Crystal & Space group & Method & Highest LO frequency of the IR-active modes [cm^-1] \\
\hline
orthorhombic Rb3NbS4 & Pnma, orthorhombic & r²SCAN and r²SCAN+rVV10 & 467 \\
tetragonal AgMg2GaTe4 & I-42m, tetragonal & r²SCAN and r²SCAN+rVV10 & 287 \\
rhombohedral AuCrF6 & R-3, rhombohedral & r²SCAN+U and HSE06 & 588 \\
monoclinic GeAsP & P2_1, monoclinic & r²SCAN and r²SCAN+rVV10 & 375 \\